HSE06 predicts that monoclinic ordered Cs$_{1.5}$Rb$_{0.5}$CuP in Pm has a computed smallest direct gap of 1.684 eV.

r2SCAN+rVV10+SOC predicts that CdZn6S7 in R3m (remark: doubtful: it includes the strain energy of another functional's geometry) has a formation energy of -1.0 eV per atom.